Simulation summary

PET-OMat-S (machine-learned potential) gives a 2D slab of Cd2FeCoBr8 an energy of mixing from CdFeBr4 and CdCoBr4 as such sheets of -3.288 meV/atom.